Calculated properties

We ran RPBE//rev-vdW-DF2 on the reaction (CH3)2NNH2* → N(CH3)2* + NH2* on Ru(0001) precovered with 3.1 Me-amd per nm² (1.59 nm² cell, Me-amd: N,N'-dimethylacetamidinate) (remark: the barrier may be too high, as the path starts above the reactants' lowest state; the reactant is unbound in this method, so this means little) and found that its reaction barrier measured from the adsorbed reactant is 1.38 eV. When the dissociation of surface-bound SiCl<sub>2</sub>OC(CH<sub>3</sub>)(CHC(CH<sub>3</sub>)(O)) into surface-bound acetylacetonate (acac) and SiCl<sub>2</sub> on Sc/Si-terminated ScSi(010) (axes c < a < b) (acac: acetylacetonate) is calculated with optB88-vdW//rev-vdW-DF2 (remark: the same calculation in rev-vdW-DF2 missed its lab check; the barrier may be too low, as DFT didn't follow the whole path), the reaction barrier measured from the adsorbed reactant is 0.84 eV. We ran optB88-vdW//rev-vdW-DF2 on the reaction Sc(Me-amd)Cp2* → Sc(Me-amd)(Cp)* + (Cp)* on Al/Sc-terminated Al3Sc(111) precovered with 2.0 (Cp) per nm² (2.03 nm² cell, Me-amd: N,N'-dimethylacetamidinate) (remark: the same calculation in rev-vdW-DF2 missed its lab check on clean surfaces' barriers; the path may rise further; only an estimate, as no saddle converged) and found that its reaction barrier measured from the adsorbed reactant is 0.68 eV. When loss of H from adsorbed AlH(N(CH<sub>3</sub>)<sub>3</sub>) to adsorbed Al(N(CH<sub>3</sub>)<sub>3</sub>) plus adsorbed H on Ni<sub>2</sub>Al<sub>3</sub>(10-11) (Al termination) is calculated with optB88-vdW//rev-vdW-DF2 (remark: the same calculation in rev-vdW-DF2 missed its lab check), the reaction barrier measured from the adsorbed reactant is 0.26 eV. We ran rev-vdW-DF2 on CCHCCCHCHCC(ads) → CHCCCHCHCC(ads) + C(ads) on Rh(100) (remark: this method missed its lab check; close to its periodic image, so may depend on the cell's size) and found that its reaction barrier measured from the adsorbed reactant is 0.99 eV. We ran optB88-vdW//rev-vdW-DF2 on the reaction CN* → C* + N* on Mo(321) precovered with 9.0 C per nm² (1.11 nm² cell) (remark: the same calculation in rev-vdW-DF2 missed its lab check on clean surfaces' barriers; the surface itself rearranges; the search may have missed a lower arrangement of the layer; may include a further rebuilding of the surface) and found that its reaction barrier measured from the adsorbed reactant is 1.47 eV, its E<sub>a</sub>,rev (from separately adsorbed products) is 1.99 eV and its coverage-induced shift of the transition-state energy from its clean-surface value, both relative to the gas phase is 1.03 eV. We ran RPBE//rev-vdW-DF2 on the Ir(100) surface reaction Ir(acac)3* → Ir(CH<sub>3</sub>C(O)CHC(CH<sub>2</sub>)O)(acac)2* + H* (acac: acetylacetonate) (remark: the reactant is unbound in this method, so this means little) and found that its reaction barrier measured from the adsorbed reactant is 0.72 eV. When Si<sub>2</sub>H<sub>6</sub>* → 2 SiH<sub>3</sub>* on Si-terminated tetragonal MoSi<sub>2</sub>(112) with 19.4 Mo/nm² preadsorbed (cell cross-section 1.24 nm^2) is calculated with optB88-vdW//rev-vdW-DF2 (remark: the same calculation in rev-vdW-DF2 missed its lab check on clean surfaces' barriers; the surface itself rearranges; the layer rearranges into a lower form than its reference; an adsorbed state may be short-lived; it may split as it lands; the path may rise further; only an estimate, as no saddle converged; further bonds break past the saddle), the reaction barrier measured from the adsorbed reactant is 0.28 eV.